HSE run on AuPd2RhMg4 (space group R-3m, No. 166), -2% uniaxial strain along [0001] finished: near-Fermi-level density of states (DOS, window half-width ≈ 0.2 eV) = 0.369 states/eV per atom, strain energy = 3.637 meV/atom, uniaxial stress (tension positive) = -3.482 GPa
HSE run on Pb2RbCsI6 (space group Pmn21, No. 31) finished: calculated direct gap Eg,dir = 3.200 eV